Calculated properties

Calculations on H2O adsorbed on a full inhibitor layer of 1,2,4-triazole (bound by triazole + OH* → C2H2N3* + H2O; 3.4 per nm²) on amorphous SiO2 with 4.1 OH per nm² (1.45 nm² cell) with transition-state theory on ωB97M-V//r2SCAN+rVV10 (remark: r2SCAN+rVV10 missed its lab check on layers' densities and losses; one patch of a glass that a learned potential made; the slab has a lower form) yield an activation energy of non-dissociative desorption at 250 °C (Arrhenius) of 0.49 eV, a log10 of the first-order rate constant for molecular desorption in s⁻¹ at 150 °C of 11.3 and a log10 of the first-order rate constant for molecular desorption in s⁻¹ at 250 °C of 12.4.